Computed values

Calculations on a surface N atom (bonded to 3 Si; 3.1 Å below the surface's top heavy atom) of amorphous Si3N4 with 4.3 F and 4.3 NH per nm² with r2SCAN on r2SCAN+rVV10 geometries (remark: one small patch, and a learned potential made the glass; the surface is metastable, as it has a lower form) yield a Bader charge of N (ground state) of -2.30 e and a Bader charge of N (with the core hole, counting its charge) of -1.72 e.

Calculations on an N atom (bonded to N and C, and to Ru of the surface) of intact adsorbed benzotriazole on Ru(0001), with a quarter layer of O in hcp hollows (2×2) (coverage 0.99 per nm²) with r2SCAN on r2SCAN+rVV10 geometries yield a Bader charge of N (ground state) of -0.71 e, a Bader charge of N (with the core hole, counting its charge) of -0.84 e and an adsorbate's gain of Bader electrons with the core hole (which overstates the charge transfer) of 0.94.

Calculations on the Al_{N} defect in AlN (charge +2, atom: N with 5 Al at 1.92 to 2.08 Å, 2.1 Å from the defect) with DFT-r2SCAN (remark: leaves out electrons in basins with no nucleus) yield a Bader charge of N (ground state) of -2.48 e and a change in the Bader charge of N (from the perfect crystal) of -0.08 e.

With r2SCAN on r2SCAN+rVV10 geometries, we obtain for an N atom (in C4H12NO3Si; bonded to 2 C and Si; accepting an H bond from O) of the adsorbed product of the step O-SiMe2(NMe2)* + O3 → O-SiMe(NMe2)(CH2-OOOH)* (earlier: SiMe2(NMe2)2 binds at O-H and loses NMe2 as HNMe2) on hydroxylated α-cristobalite SiO2(101) (single silanols, 4.9 OH/nm²) (coverage 0.61 per nm²) (remark: the product may have lower forms) a Bader charge of N (ground state) of -1.52 e, a Bader charge of N (with the core hole, counting its charge) of -1.32 e and an adsorbate's gain of Bader electrons with the core hole (which overstates the charge transfer) of 0.12.